| formula | symmetry | method | remark | result |
|---|---|---|---|---|
| FeScIn2O6 | No. 146 | HSE | - | magnitude of the largest Fe magnetic moment within atomic spheres 4.04 Bohr magnetons; magnitude of the largest O magnetic moment within atomic spheres 0.11 Bohr magnetons |
| YRh4In | No. 216 | r²SCAN | - | interband imaginary permittivity ε″ at 3 eV 10; interband imaginary permittivity ε″ at 5 eV 8.2 |
| Ba3Fe2Ge4O14 | No. 5 | r2SCAN+U | - | elastic stiffness constant C46 -7.3 GPa |
| BaPd2As | No. 141 | r2SCAN+rVV10 | - | avg. Bader vol. (Ba) 30.0 Å³; avg. Bader vol. (Pd) 25.7 Å³; avg. Bader vol. (As) 26.5 Å³ |
| Ba2NiZrS5 | Cmc21 | r2SCAN+rVV10 | - | elastic stiffness constant C44 15.2 GPa; elastic stiffness constant C55 36.0 GPa; elastic stiffness constant C66 33.5 GPa |
| Li2Si | No. 166 | r²SCAN | - | interband imaginary permittivity ε″ at 3 eV 6.2; interband imaginary permittivity ε″ at 5 eV 9.9 |
| PdPt14As | No. 38 | r²SCAN | - | ρλ along the worst axis 7.64 ×10⁻¹⁶ Ω m² |
| C16H14Cl2N2O2 | No. 2 | r2SCAN+rVV10 | - | hydrostatic pressure coefficient of the energy gap -91.9 meV/GPa; calculated slope of E_g versus the natural logarithm of volume 1.19 eV; calculated derivative of the smallest direct gap with respect to ln V 0.68 eV; bulk modulus 13.0 GPa |
| Au3In2 | No. 164 | r²SCAN | elastically unstable | crystallographic density D_x 12.9 g cm⁻³ |
| Cs3SiTe3 | No. 12 | r2SCAN+rVV10 | - | hole effective mass at 6° from [10−1] 0.81 m0; m_h* (∥ b) 0.95 m0; hole effective mass at 12° from [101] 1.8 m0 |
| La5Pt2Bi | No. 140 | r²SCAN | - | net spin moment 0.08 μ_B/atom |
| La3Rh8In | No. 160 | r²SCAN | - | avg. Bader vol. (La) 19.3 Å³; avg. Bader vol. (Rh) 17.9 Å³; avg. Bader vol. (In) 18.4 Å³ |